Crystal & Space group & System & Method & Result \\
\hline
Li2Na3Ag3Se4 & Cm & - & DFT-PBE & E_form -0.67 eV atom⁻¹ \\
baddeleyite-type HfO2 & - & +0.8% [010] uniaxial strain & DFT (r2SCAN) & average electron effective mass 1.39 m_e \\
PtNi3 & P2/m & - & LAK & DOS near EF (about ±0.2 eV) 0.816 states/eV per atom; mean Fermi speed 3.845 10⁵ m/s; near-EF spin polarization -64.88 %; largest atomic spin magnetic moment 0.949 μ_B \\
HfIn3N4 & Pm-3m & keeping the HfSc3N4 lattice & DFT-PBEsol & average nearest-neighbor distance 2.234 Å; average distance from the In site to its 6 nearest neighbors 2.234 Å \\